Simulation summary

crystal & case & method & remark & result \\
\hline
α-cristobalite SiO2(101) with 4.9 single silanols per nm² & reaction O-InMe2* + H2O → O-InMe(OH)* + CH4 (co-reactant's ligand exchange; following O-H* + InMe3 → O-InMe2* + CH4; the grafted In is bonded to one O and one OH of the surface), 1.63 nm² cell & HSE06-D3(BJ)//r2SCAN+rVV10 & not checked against measurements & adsorption energy before reaction (negative if bound) -0.78 eV; reaction energy (from the separated reactants to the separated products) -0.87 eV; reaction energy (from the separated reactants to the adsorbed products, before desorption) -1.07 eV; desorption energy of the gaseous product 0.19 eV \\
chlorine-covered germanium (110) surface & reaction H(g) + Cl* → HCl(g) (abstraction by a radical) at a surface Ge atom, 1.36 nm² cell & HSE06-D3(BJ)//r2SCAN+rVV10 & not checked against measurements; includes the strain of a crowded layer & adsorption energy before reaction (negative if bound) 0.00 eV; reaction energy (from the separated reactants to the separated products) -1.29 eV; reaction energy (from the separated reactants to the adsorbed products, before desorption) -1.60 eV; desorption energy of the gaseous product 0.32 eV \\
H/Si(001)-(2×1) & reaction BCl3(g) + H* → BCl2* + HCl(g) (exchange with a surface group; the two bonds swap partners) at a surface Si atom, 2.36 nm² cell & HSE06-D3(BJ)//r2SCAN+rVV10 & not checked against measurements & adsorption energy before reaction (negative if bound) -0.36 eV; reaction energy (from the separated reactants to the separated products) 0.43 eV; reaction energy (from the separated reactants to the adsorbed products, before desorption) 0.23 eV; desorption energy of the gaseous product 0.20 eV \\
Si0.5Ge0.5(100)-(2×1), with one H on each dimer atom & etch step (*Ge)2Ge(OH)2 + H2O(g) → (*Ge)Ge(OH)3 + *GeH (H2O breaking the Ge-Ge back bond; once the site has reacted with 1 H2O), 1.22 nm² cell & ωB97M-V//r2SCAN+rVV10 & not checked against measurements; one random arrangement of the alloy & adsorption energy before reaction (negative if bound) -0.47 eV; reaction energy (from the separated reactants to the product) 0.12 eV \\
bare anatase TiO2(101) & etch step CH3Cl(g) → CH3 (on 1 O) + Cl (on 1 Ti) (CH3Cl breaking its C-Cl bond), 1.16 nm² cell & ωB97M-V//r2SCAN+rVV10 & not checked against measurements & adsorption energy before reaction (negative if bound) -0.61 eV; reaction energy (from the separated reactants to the product) -0.77 eV \\